DFT results

[hybrid DFT (HSE06)] ordered Al0.5In0.5N (P-4m2) (remark: doubtful: it includes the strain energy of another functional's geometry): mixing enthalpy with respect to F-43m AlN and F-43m InN = 64.31 meV/atom